- InGaZnO4 in P2/m, W on In's site next to interstitial F, Ga and Zn ordered in rows, charge +1, spin 1/2, on the In site with 6 O at a mean 2.19 Å, about Cs symmetry, nucleus: Zn with 4 O at 1.96 to 2.05 Å, 3.52 Å from the atom with the most spin, mean of 2 alike: hybrid DFT (HSE06) (remark: sensitive to the k-mesh) ⁶⁷Zn quadrupolar coupling constant CQ 11.1 MHz, η 0.22, integrated spin magnetization in the atom's Voronoi volume 0.001 electrons
- alpha-Al2O3 in R-3c, Zn on Al's site next to a vacancy of O, charge +2, spin 1/2, about C1 symmetry, nucleus: Zn with 5 O at 1.90 to 2.01 Å, part of the defect, 2.0 Å from the atom with the most spin: PBEsol on HSE06 geometries ⁶⁷Zn quadrupolar coupling constant CQ 10.4 MHz, integrated spin magnetization in the atom's Voronoi volume 0.131 electrons
- zinc-blende SiGe in F-43m, zinc replacing silicon, an ordered alloy, charge -1, spin 1/2, about Cs symmetry, nucleus: Zn with 4 Ge at 2.38 to 2.50 Å, part of the defect, 2.5 Å from the atom with the most spin: hybrid DFT (HSE06) (remark: probably depends on the cell's size) ⁶⁷Zn quadrupolar coupling constant CQ 25.2 MHz, η 0.03, integrated spin magnetization in the atom's Voronoi volume 0.093 electrons, s-orbital spin population in the atom's PAW sphere -0.001 electrons, integrated p spin density inside the atomic PAW sphere 0.042 electrons, d-orbital spin population in the atom's PAW sphere 0.008 electrons
- wurtzite ZnO in P63mc, Cu on Zn's site next to Li on Zn's site, charge -1, spin 1/2, about Cs symmetry, nucleus: Zn with 4 O at 1.95 to 1.98 Å, 3.25 Å from the atom with the most spin: DD-PBE0 on HSE06 geometries ⁶⁷Zn quadrupolar coupling constant CQ -1.58 MHz, integrated spin magnetization in the atom's Voronoi volume 0.002 electrons
- AlN, titanium replacing aluminum paired with zinc replacing aluminum, charge +1, spin 1/2, about Cs symmetry, nucleus: Zn with 4 N at 1.95 to 2.21 Å, part of the defect, 2.21 Å from the atom with the most spin: DD-PBE0 on HSE06 geometries ⁶⁷Zn quadrupolar coupling constant CQ 48.7 MHz, integrated spin magnetization in the atom's Voronoi volume 0.049 electrons
- rutile SnO2 in P42/mnm, F on O's site next to Zn on Sn's site, charge 0, spin 1/2, about Cs symmetry, nucleus: Zn with 4 O at 1.97 to 2.08 Å, part of the defect, 2.3 Å from the atom with the most spin: PBEsol on HSE06 geometries ⁶⁷Zn quadrupolar coupling constant CQ 20.6 MHz, integrated spin magnetization in the atom's Voronoi volume -0.004 electrons
- C in Fd-3m, Zn on C's site, charge -1, spin 1/2, about C3v symmetry, nucleus: Zn with 4 C at 1.78 to 1.85 Å, part of the defect, 1.85 Å from the atom with the most spin: hybrid DFT (HSE06) ⁶⁷Zn quadrupolar coupling constant CQ 87.3 MHz, η 0.00, integrated spin magnetization in the atom's Voronoi volume 0.134 electrons, s-orbital spin population in the atom's PAW sphere -0.006 electrons, integrated p spin density inside the atomic PAW sphere 0.113 electrons, d-orbital spin population in the atom's PAW sphere 0.071 electrons
- rutile GeO2, zinc replacing germanium, charge -1, spin 1/2, about D2h symmetry, nucleus: Zn with 6 O at 1.95 to 2.02 Å, part of the defect and with the most spin: PBEsol on HSE06 geometries (remark: not a gapped ground state in this method) ⁶⁷Zn quadrupolar coupling constant CQ -27.4 MHz, integrated spin magnetization in the atom's Voronoi volume 0.156 electrons